Simulation summary

At the PBEsol ΔSCF on r2SCAN+rVV10 geometries level, a surface Y atom (bonded to 5 O, and to Cl of the adsorbate; 1.5 Å below the adsorbate-free surface's top heavy atom; one of 3 alike) beside reacted SiMe3Cl (split into C3H9Si (on O) and Cl (on Y)) on OH-terminated bixbyite Y2O3(111) with a bridging OH density of 3.1 nm⁻² (coverage 0.52 per nm²) (remark: its lab check passed, but had no case like this; other products may be lower; less sure for a transition metal in a compound) shows an Y 3d5/2 relative binding energy (substrate line set to zero) of 0.44 eV.